Calculated properties

RPBE//rev-vdW-DF2 predicts that the elementary step CO2* → CO* + O* on O-covered Mo(110) with 10.7 preadsorbed O atoms per nm² (cell cross-section 1.12 nm^2) (remark: not checked against measurements; the layer has a lower arrangement that the search missed) has a reaction energy (each species adsorbed separately) of -1.93 eV.
DD-PBE0 + transition-state theory with r2SCAN prefactors gives low-density amorphous InGaZnO4 (5.24 g/cm³) with an O vacancy (simulation cell of 168 atoms, sample ID 8) (remark: a learned potential made the glass; not checked against measurements) a log10 of the defect's diffusivity in cm²/s (at 100 °C, Fermi level at the conduction band minimum, with trapping at charge 0) of -36.4, a log10 of the defect's diffusivity in cm²/s (at 200 °C, Fermi level at the conduction band minimum, with trapping at charge 0) of -28.9, a log10 of the defect's diffusivity in cm²/s (at 300 °C, Fermi level at the conduction band minimum, with trapping at charge 0) of -24.0 and a log10 of the defect's diffusivity in cm²/s (at 400 °C, Fermi level at the conduction band minimum, with trapping at charge 0) of -20.5.
RPBE//r2SCAN+rVV10 predicts that the reaction O-SiH2(NEt2)* → O-SiH3* + EtN=CHMe (β-hydride elimination; following O-H* + SiH2(NEt2)2 → O-SiH2(NEt2)* + HNEt2; the grafted Si is bonded to one O of the surface) on silanol-terminated SiO2(101) in the α-cristobalite structure, αOH = 4.9 OH/nm² (single silanols only) (periodic surface cell, 1.63 nm²) (remark: not checked against measurements; a lower path may exist) has an activation barrier of 2.61 eV and a reverse barrier (from the adsorbed products) of 1.65 eV.
r²SCAN gives a Ga atom (bonded to 4 O; 3.65 Å from the defect) at interstitial H (charge -1; as H on metal; nearest metals Ga at 1.6 Å, Zn at 1.8 Å, Ga at 2.9 Å, Ga at 3.2 Å and Zn at 3.2 Å) in amorphous GaZnO_x (Ga/Zn = 2/1) (remark: such values missed their lab check; a learned potential made the glass; usually not the lowest form at this charge; includes a lasting rearrangement of the glass; the sign means little, as η is near 1) a quadrupole coupling C_Q of ⁷¹Ga of -15.2 MHz and a field-gradient asymmetry η of 0.91.
HSE predicts that interstitial H in HfZrO4 in Pc (polar orthorhombic phase, Hf and Zr in alternate (001) planes, charge 0, spin 1/2, about C1 symmetry, nucleus: Zr with 7 O at 2.03 to 2.29 Å, 3.55 Å from the atom with the most spin) (remark: hardly checked against measurements for such a metal; this charge is never the stable one; the orbital term is left out, and may be large; the isotropic part lacks core polarization) has an axial ⁹¹Zr hyperfine coupling b (A∥ = a + 2b) of -0.70 MHz.
ωB97M-V without VV10//ωB97X-D3(BJ) gives gaseous NbO(OMe) (name: methoxooxoniobium) (remark: not checked against measurements) a mean static electronic polarizability of 12.5 Å³.
TASK gives an O vacancy near the interface of amorphous HfO2 on amorphous InGa3Zn2O8 (2.0 Å into the amorphous HfO2 from interface 2, at a site bonded to 3 Hf) (remark: one site in one model; shallow levels aren't counted; a lower structure may be missing) a stable charge across the gap of amorphous InGa3Zn2O8 of 2 e.
HSE06 ΔSCF on r2SCAN geometries predicts that silver at the hafnium position in monoclinic hafnium(IV) oxide in P2_1/c (charge -1, atom: Ag with 4 O at 1.96 to 2.04 Å, part of the defect) (remark: such values missed their lab check, which had only other elements; less sure, as charge may have moved towards the hole) has a core-level Ag 3d binding-energy shift (relative to Ag on Hf's site at charge -3) of 4.73 eV.
DD-RSH-CAM predicts that a substitutional copper impurity in elemental silicon (Si) (remark: this method missed its lab check on levels) has a zero phonon line (hole capture at charge -1) of 0.57 eV, a relaxation energy (hole capture at charge -1) of 0.17 eV, a mean phonon energy (hole capture at charge -1) of 36 meV, a lower bound on the Huang Rhys factor (hole capture at charge -1) of 4.7, a classical barrier to nonradiative capture (hole capture at charge -1) of 0.24 eV and an emission peak if radiative (hole capture at charge -1) of 0.40 eV.
PBE0-D3(BJ)//ωB97X-D3(BJ) predicts that the dissociative attachment of a free electron to SnHF (gas phase, products SnH⁻ and F) (remark: not checked against measurements) has a thermochemical threshold energy at 0 K of 3.59 eV.
r2SCAN+rVV10 gives the reaction HfCl4 → HfCl3* + Cl* (dissociative adsorption) on monolayer h-BN (1.35 nm² cell) a zero-point correction to the adsorption energy before reaction of 0.00 eV and a zero-point correction to the reaction energy (from the separated reactants to the product) of -0.01 eV.
HSE06 ΔSCF on r2SCAN geometries gives an O atom (of a hydroxyl; neighbours Zn at 2.02 Å (which has 5 O), In at 2.29 Å (5 O), In at 2.34 Å (4 O); H at 0.985 Å; 0.99 Å from the defect) at interstitial H (charge -1; as a hydroxyl; nearest metals Zn at 2.4 Å, In at 2.5 Å, In at 2.5 Å, In at 2.6 Å and In at 2.9 Å) in In-Ga-Zn oxide (amorphous, 2:3:1 metal atomic ratio) (remark: a learned potential made the glass; metals trap two of the electrons, and in HSE06 such forms are almost never as stable as charge +1; includes a lasting rearrangement of the glass; without the cell's charged background, about 0.2 eV higher per unit of positive charge) a core-level O 1s binding-energy shift (relative to its element's mean in the defect-free film) of 0.31 eV.
r²SCAN gives N at the coincidence interface of Cu(111) with N-terminated WC-type TaN(0001) (one solute atom per 0.66 nm², matched at 4:3 surface cells, rotated by 30°, TaN strained by -0.6% and -0.6%) (remark: this method missed its lab check; an idealized interface, with no sites tried inside the TaN; the fracture surfaces are metastable) a Rice-Wang change in the work of separation per solute atom (negative if embrittling) (solute on the TaN fracture surface) of -0.90 eV and a change in the work of separation per area (solute on the TaN fracture surface) of -0.22 J/m².
harmonic transition-state theory on optB88-vdW//rev-vdW-DF2 predicts that the reaction Ru(Me-amd)(CO)* → Ru(CO)* + Me-amd* on Ru(10-15) (Me-amd: N,N'-dimethylacetamidinate) (remark: the same calculation in rev-vdW-DF2 missed its lab check on barriers) has a log10 of the forward rate constant in s⁻¹ (200 °C) of 7.4, a log10 of the forward rate constant in s⁻¹ (300 °C) of 8.4, a log10 of the forward rate constant in s⁻¹ (400 °C) of 9.1 and a log10 of the backward rate constant in s⁻¹ (300 °C, per site at unit coverages) of 5.7.
harmonic transition-state theory on rev-vdW-DF2 predicts that the reaction NH2NH* → NH2N* + H* on Cu(111) (remark: this method missed its lab check on barriers) has a log10 of the forward rate constant in s⁻¹ (200 °C) of 0.6, a log10 of the forward rate constant in s⁻¹ (300 °C) of 3.0, a log10 of the forward rate constant in s⁻¹ (400 °C) of 4.7 and a log10 of the backward rate constant in s⁻¹ (300 °C, per site at unit coverages) of 5.8.
r²SCAN gives an O atom (bonded to 2 In and 1 Ga; 3.82 Å from the defect) at an O vacancy holding one H (charge -1; as H on metal; the missing O was bonded to 1 In and 2 Ga; nearest metals Ga at 1.9 Å, In at 2.5 Å, Ga at 2.7 Å, In at 3.0 Å and In at 3.6 Å) in In-Ga-Zn oxide (amorphous, 1:2:1 metal atomic ratio) (remark: such values missed their lab check; a learned potential made the glass; metals trap two of the electrons, and in HSE06 such forms are almost never as stable as charge +1; includes a lasting rearrangement of the glass) a quadrupole coupling C_Q of ¹⁷O of 5.35 MHz and a field-gradient asymmetry η of 0.85.